Relaxed structures from a DFT study of these cases:
- HfCl4 adsorbed on a full inhibitor layer of diethyl disulfide (bound by Et2S2 → 2 C2H5S*; 2.7 per nm²) on bare Cu(111)
- the reaction [C2H5S]* + HfCl4 → Cl* + [C2H5S]HfCl3 at a full inhibitor layer of diethyl disulfide (bound by Et2S2 → 2 C2H5S*; 2.7 per nm²) on bare Cu(111)
- the reaction HfCl4 → HfCl3* + Cl* at a full inhibitor layer of diethyl disulfide (bound by Et2S2 → 2 C2H5S*; 2.7 per nm²) on bare Cu(111)
- HfCl4 adsorbed on a full inhibitor layer of diethyl disulfide (bound by Et2S2 → 2 C2H5S*; 2.7 per nm²), less one molecule per cell, on bare Cu(111)
- the reaction HfCl4 → HfCl3* + Cl* at a full inhibitor layer of diethyl disulfide (bound by Et2S2 → 2 C2H5S*; 2.7 per nm²), less one molecule per cell, on bare Cu(111)

They can include metastable forms and reference structures, such as a clean host or a free molecule. Learned potentials proposed many of the starting structures, and made any amorphous part.

A slab (C16Cl4Cu108H40HfS8), relaxed in r2SCAN+rVV10 with the first 54 atoms held:
177
Lattice="13.0813 0 0 -6.5407 11.3288 0 0 0 27.5" pbc="T T F"
Cu 2.907 0 6
Cu 7.267 0 6
Cu 11.628 0 6
Cu 0.727 1.259 6
Cu 5.087 1.259 6
Cu 9.448 1.259 6
Cu -1.454 2.518 6
Cu 2.907 2.518 6
Cu 7.267 2.518 6
Cu 0.727 3.776 6
Cu 5.087 3.776 6
Cu 9.448 3.776 6
Cu -1.454 5.035 6
Cu 2.907 5.035 6
Cu 7.267 5.035 6
Cu -3.634 6.294 6
Cu 0.727 6.294 6
Cu 5.087 6.294 6
Cu -1.454 7.553 6
Cu 2.907 7.553 6
Cu 7.267 7.553 6
Cu -3.634 8.811 6
Cu 0.727 8.811 6
Cu 5.087 8.811 6
Cu -5.814 10.07 6
Cu -1.453 10.07 6
Cu 2.907 10.07 6
Cu 1.454 0 8.055
Cu 5.814 0 8.055
Cu 10.174 0 8.055
Cu -0.727 1.259 8.055
Cu 3.634 1.259 8.055
Cu 7.994 1.259 8.055
Cu 1.454 2.518 8.055
Cu 5.814 2.518 8.055
Cu 10.174 2.518 8.055
Cu -0.727 3.776 8.055
Cu 3.634 3.776 8.055
Cu 7.994 3.776 8.055
Cu -2.907 5.035 8.055
Cu 1.454 5.035 8.055
Cu 5.814 5.035 8.055
Cu -0.727 6.294 8.055
Cu 3.634 6.294 8.055
Cu 7.994 6.294 8.055
Cu -2.907 7.553 8.055
Cu 1.454 7.553 8.055
Cu 5.814 7.553 8.055
Cu -5.087 8.811 8.055
Cu -0.727 8.811 8.055
Cu 3.634 8.811 8.055
Cu -2.907 10.07 8.055
Cu 1.454 10.07 8.055
Cu 5.814 10.07 8.055
Cu 6.53 1.239 10.07
Cu 2.164 1.257 10.082
Cu 10.881 1.254 10.105
Cu -0.007 2.506 10.144
Cu 4.354 2.495 10.099
Cu 8.719 2.504 10.068
Cu 2.185 3.75 10.08
Cu 6.553 3.785 10.077
Cu 10.895 3.764 10.081
Cu -0.007 5.022 10.086
Cu 4.354 5.051 10.097
Cu -2.188 6.272 10.101
Cu 2.164 6.272 10.115
Cu 6.535 6.288 10.119
Cu -0.008 7.534 10.13
Cu 8.729 7.524 10.096
Cu -2.182 8.798 10.116
Cu 2.182 8.788 10.076
Cu 6.524 8.805 10.124
Cu 0 10.041 10.09
Cu 4.329 10.04 10.108
Cu -4.391 10.059 10.114
Cu -2.187 11.317 10.113
Cu 2.157 11.322 10.138
Cu 6.527 11.314 10.095
Cu 8.704 5.036 10.174
Cu 4.361 7.54 10.186
Cu 5.122 3.77 12.049
Cu 7.213 0 12.141
Cu 2.965 2.512 12.139
Cu 7.258 2.529 12.053
Cu 0.758 3.754 12.129
Cu 9.43 3.752 12.123
Cu -1.433 4.947 12.102
Cu 2.987 4.971 12.121
Cu 7.293 7.559 12.093
Cu -3.64 8.842 12.099
Cu 0.748 8.79 12.127
Cu -1.457 10.023 12.149
Cu -3.648 11.31 12.113
Cu 5.03 11.327 12.078
Cu 0.659 1.229 12.168
Cu 9.364 1.228 12.182
Cu 5.106 1.326 12.165
Cu -1.427 2.508 12.172
Cu 7.269 5.013 12.246
Cu -3.61 6.266 12.214
Cu 0.665 6.281 12.175
Cu 5.103 6.294 12.228
Cu 2.886 7.477 12.171
Cu -1.458 7.582 12.165
Cu 5.047 8.826 12.222
Cu 2.846 10.096 12.154
Cu 7.203 10.092 12.194
S 5.753 0.089 13.941
S 2.15 1.195 13.881
S 10.087 2.497 13.925
S 1.55 5.018 13.894
S -1.955 6.305 13.927
S 2.282 8.727 13.961
S 6.088 5.634 14.208
H 4.905 3.552 14.308
Cl 8.366 8.032 14.279
S 5.739 9.586 14.289
H 3.89 11.092 14.637
H 0.067 9.138 14.821
H 8.153 3.545 14.906
H 0.504 7.424 14.873
H 7.321 1.519 15.05
H 0.831 2.989 14.983
C 5.002 4.38 15.024
H -0.594 1.133 15.06
H 9.595 4.523 15.121
H 4.026 4.856 15.11
C 0.851 8.431 15.101
H -3.156 10.835 15.067
H 1.326 11.169 15.092
C 7.006 0.495 15.248
C 9.201 3.509 15.208
C 2.468 0.049 15.303
C 0.779 4.04 15.264
H -0.266 4.352 15.272
H -4.912 10.684 15.306
C 4.686 10.728 15.286
H -1.727 8.075 15.543
C -2.102 7.055 15.631
H -3.166 7.092 15.832
C 12.052 0.529 15.858
Hf 6.557 7.675 15.945
H 4.235 10.105 16.062
H 6.483 3.405 16.282
C 5.501 3.871 16.357
H 12.845 0.149 16.496
H 11.411 1.173 16.46
H 3.381 1.562 16.534
C 6.387 0.335 16.62
C 2.583 0.822 16.595
H 9.11 1.88 16.635
C 9.394 2.933 16.593
H 2.493 3.864 16.566
C 1.495 4.302 16.573
H -0.332 6.22 16.58
C 1.255 8.572 16.554
H 4.796 3.119 16.72
C -1.41 6.259 16.71
H 1.762 9.519 16.747
H 5.559 1.027 16.759
H 1.655 1.342 16.836
H -1.796 5.24 16.756
H 1.605 5.369 16.775
Cl 4.402 7.199 16.759
H -0.534 10.652 16.765
H 10.433 3.015 16.913
H 1.924 7.771 16.857
H 5.554 4.661 17.103
Cl 7.915 6.114 17.143
H 0.364 8.533 17.186
H 8.779 3.489 17.305
H 2.808 0.134 17.413
H 7.13 0.532 17.398
H 0.935 3.854 17.398
Cl 7.118 9.33 17.543
H -1.622 6.73 17.675

A slab (C16Cl4Cu108H40HfS8), relaxed in r2SCAN+rVV10 with the first 54 atoms held:
177
Lattice="13.0813 0 0 -6.5407 11.3288 0 0 0 27.5" pbc="T T F"
Cu 2.907 0 6
Cu 7.267 0 6
Cu 11.628 0 6
Cu 0.727 1.259 6
Cu 5.087 1.259 6
Cu 9.448 1.259 6
Cu -1.454 2.518 6
Cu 2.907 2.518 6
Cu 7.267 2.518 6
Cu 0.727 3.776 6
Cu 5.087 3.776 6
Cu 9.448 3.776 6
Cu -1.454 5.035 6
Cu 2.907 5.035 6
Cu 7.267 5.035 6
Cu -3.634 6.294 6
Cu 0.727 6.294 6
Cu 5.087 6.294 6
Cu -1.454 7.553 6
Cu 2.907 7.553 6
Cu 7.267 7.553 6
Cu -3.634 8.811 6
Cu 0.727 8.811 6
Cu 5.087 8.811 6
Cu -5.814 10.07 6
Cu -1.453 10.07 6
Cu 2.907 10.07 6
Cu 1.454 0 8.055
Cu 5.814 0 8.055
Cu 10.174 0 8.055
Cu -0.727 1.259 8.055
Cu 3.634 1.259 8.055
Cu 7.994 1.259 8.055
Cu 1.454 2.518 8.055
Cu 5.814 2.518 8.055
Cu 10.174 2.518 8.055
Cu -0.727 3.776 8.055
Cu 3.634 3.776 8.055
Cu 7.994 3.776 8.055
Cu -2.907 5.035 8.055
Cu 1.454 5.035 8.055
Cu 5.814 5.035 8.055
Cu -0.727 6.294 8.055
Cu 3.634 6.294 8.055
Cu 7.994 6.294 8.055
Cu -2.907 7.553 8.055
Cu 1.454 7.553 8.055
Cu 5.814 7.553 8.055
Cu -5.087 8.811 8.055
Cu -0.727 8.811 8.055
Cu 3.634 8.811 8.055
Cu -2.907 10.07 8.055
Cu 1.454 10.07 8.055
Cu 5.814 10.07 8.055
Cu 6.53 1.24 10.068
Cu 2.165 1.258 10.076
Cu 10.881 1.255 10.099
Cu -0.006 2.506 10.141
Cu 4.357 2.494 10.099
Cu 8.72 2.506 10.066
Cu 2.187 3.75 10.073
Cu 6.553 3.787 10.073
Cu 10.895 3.766 10.076
Cu -0.007 5.023 10.082
Cu 4.353 5.051 10.094
Cu -2.189 6.276 10.099
Cu 2.165 6.274 10.113
Cu 6.535 6.29 10.117
Cu -0.005 7.533 10.13
Cu 8.73 7.527 10.093
Cu -2.178 8.802 10.113
Cu 2.183 8.789 10.073
Cu 6.525 8.806 10.122
Cu 0.002 10.042 10.087
Cu 4.33 10.041 10.106
Cu -4.392 10.061 10.111
Cu -2.186 11.318 10.113
Cu 2.158 11.323 10.137
Cu 6.528 11.314 10.094
Cu 8.705 5.039 10.176
Cu 4.362 7.542 10.183
Cu 7.258 2.53 12.048
Cu 5.12 3.77 12.046
Cu 7.211 0.001 12.138
Cu 11.57 0.002 12.071
Cu 2.965 2.507 12.131
Cu 0.762 3.757 12.119
Cu 9.432 3.751 12.121
Cu -1.435 4.952 12.092
Cu 2.979 4.966 12.115
Cu 7.293 7.557 12.087
Cu -3.636 8.848 12.089
Cu 0.75 8.792 12.122
Cu -3.646 11.316 12.107
Cu 0.664 1.229 12.166
Cu 9.364 1.231 12.178
Cu 5.109 1.324 12.173
Cu -1.423 2.514 12.164
Cu 7.267 5.01 12.246
Cu -3.608 6.266 12.217
Cu 0.664 6.276 12.179
Cu 5.098 6.293 12.22
Cu 2.883 7.475 12.163
Cu -1.456 7.587 12.159
Cu 5.049 8.829 12.22
Cu -1.451 10.031 12.152
Cu 2.844 10.098 12.154
Cu 7.203 10.093 12.197
S 2.148 1.197 13.884
S 10.111 2.485 13.917
S 1.55 5.035 13.899
S -1.944 6.316 13.925
S 5.754 0.093 13.959
S 2.314 8.723 13.956
S 6.061 5.629 14.203
Cl 8.358 7.99 14.25
H 4.81 3.581 14.306
S 5.755 9.572 14.294
H 3.919 11.095 14.64
H 0.509 7.436 14.84
H 0.104 9.158 14.819
H 0.701 2.991 14.877
H 8.18 3.536 14.9
H 7.406 1.481 15.006
C 4.962 4.392 15.031
H -3.201 10.726 14.959
H 1.362 11.117 15.034
H -0.551 1.112 15.078
H 9.621 4.519 15.105
C 0.874 8.432 15.086
C 7.067 0.468 15.219
C 9.229 3.504 15.198
C 0.71 4.028 15.209
H -0.314 4.401 15.231
H 4.007 4.899 15.163
H -4.95 10.673 15.276
C 4.709 10.721 15.291
C -4.071 11.314 15.253
H -1.668 8.102 15.518
C -2.076 7.095 15.619
H -3.138 7.167 15.818
C 12.078 0.516 15.872
Hf 6.567 7.657 15.947
H 4.248 10.1 16.062
H 6.456 3.346 16.209
C 5.495 3.845 16.335
H 12.859 0.133 16.525
H 11.432 1.169 16.46
H 3.536 1.396 16.479
H 2.412 3.699 16.493
C 1.433 4.176 16.531
C 1.28 8.534 16.541
C 6.502 0.327 16.617
C 2.692 0.71 16.558
H 9.155 1.88 16.63
C 9.428 2.936 16.585
H -0.332 6.217 16.58
H 4.778 3.112 16.714
C -1.41 6.291 16.709
H 5.73 1.071 16.805
H 1.581 5.222 16.805
H -1.829 5.286 16.767
Cl 4.429 7.196 16.807
H 1.925 7.707 16.827
H 1.814 9.463 16.752
H -0.476 10.669 16.769
H 1.811 1.28 16.855
H 10.467 3.03 16.904
H 5.608 4.62 17.089
Cl 7.942 6.088 17.112
H 0.387 8.508 17.171
H 8.806 3.487 17.293
H 0.852 3.694 17.324
H -3.633 11.311 17.345
H 7.294 0.464 17.358
Cl 7.167 9.305 17.537
H -1.607 6.781 17.668

A slab (C16Cu108H40S8), relaxed in r2SCAN+rVV10 with the first 54 atoms held:
172
Lattice="13.0813 0 0 -6.5407 11.3288 0 0 0 25" pbc="T T F"
Cu 2.907 0 6
Cu 7.267 0 6
Cu 11.628 0 6
Cu 0.727 1.259 6
Cu 5.087 1.259 6
Cu 9.448 1.259 6
Cu -1.454 2.518 6
Cu 2.907 2.518 6
Cu 7.267 2.518 6
Cu 0.727 3.776 6
Cu 5.087 3.776 6
Cu 9.448 3.776 6
Cu -1.454 5.035 6
Cu 2.907 5.035 6
Cu 7.267 5.035 6
Cu -3.634 6.294 6
Cu 0.727 6.294 6
Cu 5.087 6.294 6
Cu -1.454 7.553 6
Cu 2.907 7.553 6
Cu 7.267 7.553 6
Cu -3.634 8.811 6
Cu 0.727 8.811 6
Cu 5.087 8.811 6
Cu -5.814 10.07 6
Cu -1.453 10.07 6
Cu 2.907 10.07 6
Cu 1.454 0 8.056
Cu 5.814 0 8.056
Cu 10.174 0 8.056
Cu -0.727 1.259 8.056
Cu 3.634 1.259 8.056
Cu 7.994 1.259 8.056
Cu 1.454 2.518 8.056
Cu 5.814 2.518 8.056
Cu 10.174 2.518 8.056
Cu -0.727 3.776 8.056
Cu 3.634 3.776 8.056
Cu 7.994 3.776 8.056
Cu -2.907 5.035 8.056
Cu 1.454 5.035 8.056
Cu 5.814 5.035 8.056
Cu -0.727 6.294 8.056
Cu 3.634 6.294 8.056
Cu 7.994 6.294 8.056
Cu -2.907 7.553 8.056
Cu 1.454 7.553 8.056
Cu 5.814 7.553 8.056
Cu -5.087 8.811 8.056
Cu -0.727 8.811 8.056
Cu 3.634 8.811 8.056
Cu -2.907 10.07 8.056
Cu 1.454 10.07 8.056
Cu 5.814 10.07 8.056
Cu 6.526 1.237 10.081
Cu 2.171 1.255 10.089
Cu 10.887 1.258 10.107
Cu -0.003 2.509 10.148
Cu 4.373 2.506 10.144
Cu 8.718 2.508 10.078
Cu 2.185 3.746 10.089
Cu 6.539 3.776 10.087
Cu 10.891 3.76 10.077
Cu -0.001 5.025 10.078
Cu 4.346 5.015 10.104
Cu -2.194 6.287 10.086
Cu 2.169 6.273 10.111
Cu 6.543 6.277 10.088
Cu -0.009 7.534 10.148
Cu 4.349 7.548 10.123
Cu 8.713 7.528 10.102
Cu -2.177 8.801 10.091
Cu 2.178 8.793 10.083
Cu 6.539 8.802 10.097
Cu 0.003 10.043 10.092
Cu 4.339 10.04 10.113
Cu -4.383 10.072 10.117
Cu -2.191 11.32 10.118
Cu 2.16 11.321 10.138
Cu 6.537 11.313 10.103
Cu 8.716 5.025 10.18
Cu 7.267 2.507 12.043
Cu -1.46 5.011 12.044
Cu 2.95 2.513 12.142
Cu 0.748 3.777 12.139
Cu 2.941 4.984 12.142
Cu 5.084 6.28 12.086
Cu 7.285 7.505 12.112
Cu -3.641 8.827 12.072
Cu 0.761 8.791 12.147
Cu -1.463 10.015 12.127
Cu 5.048 11.323 12.081
Cu 0.66 1.23 12.169
Cu 9.376 1.227 12.172
Cu 5.096 1.288 12.187
Cu -1.41 2.539 12.172
Cu 5.092 3.774 12.188
Cu 9.448 3.753 12.161
Cu 7.284 5.046 12.218
Cu 0.671 6.285 12.174
Cu 9.444 6.287 12.224
Cu 2.904 7.481 12.159
Cu -1.451 7.57 12.177
Cu 5.073 8.795 12.174
Cu 2.881 10.102 12.163
Cu 7.251 10.086 12.199
Cu -3.645 11.32 12.161
Cu 0.688 11.31 12.151
S 2.091 1.281 13.921
S 10.193 2.459 13.923
S 6.51 8.835 13.945
S 5.831 0.1 13.969
S 1.387 5.088 13.965
S 2.403 8.76 13.967
S 6.185 4.346 14.068
S -2.36 6.736 14.051
H 4.553 6.112 14.486
H -3.632 8.745 14.501
H 4.427 10.973 14.602
H -0.73 4.316 14.808
H 7.297 1.765 14.891
H 0.585 7.54 14.953
H 0.296 9.288 15.028
H 12.553 0.221 15.128
C 5.243 5.542 15.118
C -3.054 8.063 15.13
H 7.889 0.128 15.229
C 7.006 0.773 15.236
H 0.573 3.162 15.151
C 0.289 4.216 15.182
C 1.038 8.503 15.194
H -4.75 10.622 15.228
H 8.557 3.617 15.263
H 10.125 4.427 15.3
H -3.069 11.204 15.281
C 2.424 0.173 15.364
C 9.63 3.457 15.383
C 5.193 10.87 15.376
H 5.977 6.238 15.531
H -2.198 8.615 15.527
C 5.656 9.438 15.48
H 4.818 8.756 15.64
H 3.772 4.099 15.741
H 8.325 6.922 15.787
C 4.491 4.786 16.194
C -3.915 7.466 16.223
H 6.389 9.297 16.279
H 4.747 11.193 16.323
C 6.326 0.828 16.588
H 5.453 1.482 16.551
C 0.44 4.815 16.564
H 0.127 5.861 16.575
C 1.603 8.531 16.6
C 2.139 0.899 16.664
H 1.089 1.19 16.736
H 9.476 1.766 16.723
H 11.05 2.564 16.747
C 9.975 2.735 16.668
H 2.329 7.728 16.744
H 2.747 1.801 16.751
H 5.175 4.211 16.822
H 3.943 5.486 16.831
H -3.341 6.775 16.846
H 2.097 9.482 16.811
H 1.474 4.761 16.91
H -4.311 8.257 16.867
H -0.543 11.164 16.908
H 7.015 1.218 17.343
H -0.186 4.266 17.274
H 0.798 8.396 17.329
H 2.372 0.248 17.512
H 9.657 3.333 17.528

A slab (C16Cu108H40S8), relaxed in r2SCAN+rVV10 with the first 54 atoms held:
172
Lattice="13.0813 0 0 -6.5407 11.3288 0 0 0 25" pbc="T T F"
Cu 2.907 0 6
Cu 7.267 0 6
Cu 11.628 0 6
Cu 0.727 1.259 6
Cu 5.087 1.259 6
Cu 9.448 1.259 6
Cu -1.454 2.518 6
Cu 2.907 2.518 6
Cu 7.267 2.518 6
Cu 0.727 3.776 6
Cu 5.087 3.776 6
Cu 9.448 3.776 6
Cu -1.454 5.035 6
Cu 2.907 5.035 6
Cu 7.267 5.035 6
Cu -3.634 6.294 6
Cu 0.727 6.294 6
Cu 5.087 6.294 6
Cu -1.454 7.553 6
Cu 2.907 7.553 6
Cu 7.267 7.553 6
Cu -3.634 8.811 6
Cu 0.727 8.811 6
Cu 5.087 8.811 6
Cu -5.814 10.07 6
Cu -1.453 10.07 6
Cu 2.907 10.07 6
Cu 1.454 0 8.056
Cu 5.814 0 8.056
Cu 10.174 0 8.056
Cu -0.727 1.259 8.056
Cu 3.634 1.259 8.056
Cu 7.994 1.259 8.056
Cu 1.454 2.518 8.056
Cu 5.814 2.518 8.056
Cu 10.174 2.518 8.056
Cu -0.727 3.776 8.056
Cu 3.634 3.776 8.056
Cu 7.994 3.776 8.056
Cu -2.907 5.035 8.056
Cu 1.454 5.035 8.056
Cu 5.814 5.035 8.056
Cu -0.727 6.294 8.056
Cu 3.634 6.294 8.056
Cu 7.994 6.294 8.056
Cu -2.907 7.553 8.056
Cu 1.454 7.553 8.056
Cu 5.814 7.553 8.056
Cu -5.087 8.811 8.056
Cu -0.727 8.811 8.056
Cu 3.634 8.811 8.056
Cu -2.907 10.07 8.056
Cu 1.454 10.07 8.056
Cu 5.814 10.07 8.056
Cu 6.525 1.233 10.075
Cu 10.891 1.25 10.122
Cu 2.165 1.256 10.095
Cu -0.006 2.512 10.15
Cu 4.359 2.484 10.107
Cu 8.718 2.506 10.075
Cu 2.184 3.748 10.09
Cu 6.551 3.778 10.077
Cu 10.894 3.761 10.074
Cu -0.002 5.026 10.079
Cu 4.349 5.029 10.089
Cu -2.195 6.293 10.092
Cu 2.162 6.271 10.104
Cu 6.543 6.284 10.086
Cu -0.016 7.536 10.146
Cu 8.698 7.532 10.118
Cu 4.357 7.557 10.137
Cu -2.186 8.803 10.092
Cu 2.18 8.793 10.078
Cu 6.538 8.794 10.142
Cu 0 10.041 10.092
Cu 4.34 10.046 10.104
Cu -4.393 10.072 10.131
Cu -2.194 11.319 10.123
Cu 2.16 11.327 10.137
Cu 6.535 11.316 10.096
Cu 8.724 5.032 10.162
Cu -1.458 5.014 12.047
Cu 2.979 2.522 12.147
Cu 7.252 2.508 12.054
Cu 0.754 3.78 12.142
Cu 5.108 3.764 12.081
Cu 9.449 3.752 12.141
Cu 2.968 4.977 12.141
Cu 5.088 6.258 12.098
Cu 2.903 7.464 12.144
Cu -3.666 8.827 12.091
Cu 0.753 8.793 12.141
Cu -1.472 10.034 12.124
Cu 2.863 10.112 12.144
Cu 0.686 11.318 12.144
Cu 5.06 11.317 12.098
Cu 0.665 1.237 12.165
Cu 9.382 1.242 12.18
Cu 5.101 1.305 12.2
Cu -1.416 2.544 12.181
Cu 7.243 4.952 12.184
Cu -3.62 6.286 12.21
Cu 0.666 6.286 12.172
Cu 7.243 7.515 12.192
Cu -1.453 7.594 12.182
Cu 5.034 8.798 12.2
Cu 7.25 10.081 12.231
Cu -3.651 11.32 12.166
S 2.126 1.346 13.905
S 2.324 8.741 13.925
S 5.865 0.122 13.98
S 10.187 2.47 13.951
S 1.365 5.082 13.96
S 7.044 6.138 14.048
S -2.411 6.851 14.067
S 6.042 9.521 14.094
H 4.606 6.31 14.352
H -3.557 8.953 14.466
H 4.31 11.211 14.488
H 5.168 3.876 14.686
H 7.344 1.785 14.887
H 0.328 3.196 15.046
H -0.757 4.603 14.985
C 5.45 5.998 14.981
H 0.551 7.534 14.997
H 0.272 9.282 15.046
H 8.401 3.654 15.065
H 9.894 4.58 15.084
C -3.314 8.092 15.099
C 4.965 10.615 15.125
H 7.962 0.154 15.172
C 7.071 0.785 15.225
C 0.258 4.272 15.212
C 1.015 8.499 15.208
H -2.943 11.255 15.161
C 9.473 3.587 15.252
C 2.605 0.328 15.37
H -4.254 7.613 15.377
H -4.657 10.839 15.411
H -0.194 0.894 15.495
C 5.244 4.595 15.511
H 4.332 9.91 15.667
H 5.539 6.735 15.783
H -1.613 9.065 16.004
C 12.304 0.164 16.06
H 4.313 4.543 16.082
H 6.071 4.288 16.157
C -2.498 8.505 16.305
H 3.293 2.021 16.517
C 6.446 0.797 16.605
C 2.603 1.181 16.621
H 5.569 1.445 16.628
C 9.794 3.057 16.633
C 0.682 4.663 16.612
C 1.62 8.555 16.595
H 11.624 0.71 16.72
H 2.374 7.776 16.726
H 6.442 10.904 16.681
H 1.611 1.586 16.831
H 9.403 2.047 16.773
H 10.873 3.027 16.798
H 1.715 4.367 16.806
H 0.6 5.74 16.765
H 2.09 9.522 16.788
H -2.178 7.633 16.881
H -0.404 11.123 16.909
H -3.101 9.143 16.959
H 7.164 1.169 17.342
H 0.043 4.165 17.348
H 0.838 8.405 17.346
H 9.349 3.706 17.392
H 2.918 0.583 17.481

A slab (C16Cl4Cu108H40HfS8), relaxed in r2SCAN+rVV10 with the first 54 atoms held:
177
Lattice="13.0813 0 0 -6.5407 11.3288 0 0 0 27.5" pbc="T T F"
Cu 2.907 0 6
Cu 7.267 0 6
Cu 11.628 0 6
Cu 0.727 1.259 6
Cu 5.087 1.259 6
Cu 9.448 1.259 6
Cu -1.454 2.518 6
Cu 2.907 2.518 6
Cu 7.267 2.518 6
Cu 0.727 3.776 6
Cu 5.087 3.776 6
Cu 9.448 3.776 6
Cu -1.454 5.035 6
Cu 2.907 5.035 6
Cu 7.267 5.035 6
Cu -3.634 6.294 6
Cu 0.727 6.294 6
Cu 5.087 6.294 6
Cu -1.454 7.553 6
Cu 2.907 7.553 6
Cu 7.267 7.553 6
Cu -3.634 8.811 6
Cu 0.727 8.811 6
Cu 5.087 8.811 6
Cu -5.814 10.07 6
Cu -1.453 10.07 6
Cu 2.907 10.07 6
Cu 1.454 0 8.055
Cu 5.814 0 8.055
Cu 10.174 0 8.055
Cu -0.727 1.259 8.055
Cu 3.634 1.259 8.055
Cu 7.994 1.259 8.055
Cu 1.454 2.518 8.055
Cu 5.814 2.518 8.055
Cu 10.174 2.518 8.055
Cu -0.727 3.776 8.055
Cu 3.634 3.776 8.055
Cu 7.994 3.776 8.055
Cu -2.907 5.035 8.055
Cu 1.454 5.035 8.055
Cu 5.814 5.035 8.055
Cu -0.727 6.294 8.055
Cu 3.634 6.294 8.055
Cu 7.994 6.294 8.055
Cu -2.907 7.553 8.055
Cu 1.454 7.553 8.055
Cu 5.814 7.553 8.055
Cu -5.087 8.811 8.055
Cu -0.727 8.811 8.055
Cu 3.634 8.811 8.055
Cu -2.907 10.07 8.055
Cu 1.454 10.07 8.055
Cu 5.814 10.07 8.055
Cu 4.34 0.001 10.135
Cu 2.178 1.247 10.12
Cu 6.533 1.237 10.085
Cu 10.888 1.268 10.088
Cu 4.367 2.49 10.094
Cu 8.721 2.502 10.083
Cu 2.185 3.753 10.083
Cu 6.56 3.775 10.088
Cu 10.894 3.77 10.095
Cu -0.005 5.021 10.087
Cu 4.35 5.038 10.097
Cu -2.197 6.271 10.1
Cu 2.167 6.281 10.105
Cu 6.527 6.262 10.09
Cu -0.013 7.546 10.111
Cu 8.724 7.526 10.09
Cu -2.19 8.791 10.077
Cu 2.183 8.793 10.072
Cu 6.533 8.804 10.086
Cu 4.339 10.035 10.106
Cu -4.378 10.08 10.131
Cu -0.008 10.061 10.113
Cu 2.167 11.325 10.139
Cu 6.542 11.312 10.104
Cu 0.004 2.512 10.15
Cu 8.71 5.022 10.19
Cu 4.366 7.534 10.169
Cu 11.576 0.01 12.039
Cu 5.127 3.772 12.047
Cu 7.257 7.51 12.048
Cu 3.007 2.535 12.127
Cu 7.26 2.53 12.085
Cu -1.444 4.983 12.107
Cu 2.983 4.993 12.12
Cu 0.661 6.323 12.127
Cu -1.456 7.555 12.132
Cu -3.73 8.744 12.068
Cu 0.75 8.806 12.119
Cu -1.452 10.03 12.098
Cu 0.657 1.208 12.179
Cu 9.387 1.244 12.174
Cu 5.121 1.309 12.196
Cu -1.398 2.539 12.171
Cu 9.438 3.733 12.183
Cu 0.764 3.783 12.158
Cu 5.094 6.274 12.207
Cu 9.404 6.267 12.242
Cu 2.891 7.495 12.16
Cu 5.078 8.797 12.19
Cu 7.196 10.048 12.198
Cu 2.88 10.101 12.158
Cu 0.71 11.324 12.179
Cu 2.857 0.046 12.251
Cu 7.259 5.012 12.278
S 2.052 1.614 13.93
S 1.486 5.183 13.871
S -2.13 6.361 13.93
Cl -2.961 9.782 13.895
S 10.303 2.362 13.956
S 2.445 8.783 13.963
S 6.111 0.467 14.059
S 6.184 9.287 14.214
S 6.045 5.754 14.266
H 4.48 10.934 14.372
H 5.044 3.6 14.456
H 0.223 9.339 14.748
H 0.598 7.604 14.923
H 6.949 2.51 15.019
H 3.947 4.878 14.978
H 8.142 1.209 15.084
H 8.629 3.624 15.147
H 10.18 4.438 15.128
C 4.959 4.487 15.097
C 0.976 8.617 15.074
H -0.137 0.87 15.249
C 5.109 10.49 15.151
C 7.093 1.454 15.252
H 0.777 3.362 15.253
C 9.696 3.478 15.302
H -0.364 4.721 15.294
H 3.692 0.647 15.371
C 0.689 4.444 15.36
H -1.669 8.216 15.386
C 2.62 0.809 15.495
C -2.243 7.304 15.533
H -4.412 11.17 15.538
H -3.289 7.585 15.623
H 4.455 9.882 15.775
C 12.389 0.217 15.924
Hf 6.691 7.553 16.04
H 11.652 0.827 16.448
C 5.272 4.152 16.536
C 1.392 8.866 16.51
C 1.356 4.958 16.62
H 1.845 9.853 16.622
C 6.651 1.112 16.663
C 2.315 1.64 16.72
H 2.78 2.622 16.664
C 10.019 2.92 16.671
H 6.298 3.825 16.674
H 2.41 4.681 16.657
H 1.308 6.045 16.682
H 6.525 11.119 16.661
H 5.585 1.294 16.802
H 9.643 1.903 16.796
H 11.097 2.909 16.844
H 4.615 3.337 16.846
H -2.221 5.566 16.845
H -0.685 6.443 16.756
C -1.767 6.551 16.752
H 2.121 8.129 16.845
H 6.84 0.061 16.882
H 1.245 1.783 16.869
Cl 8.023 5.855 17.017
Cl -4.993 9.145 17.115
H 5.092 4.992 17.205
H 0.517 8.814 17.165
Cl 4.783 7.642 17.342
H 7.195 1.718 17.393
H 9.557 3.548 17.437
H 0.864 4.542 17.504
H 2.709 1.124 17.6
H -2.054 7.125 17.638
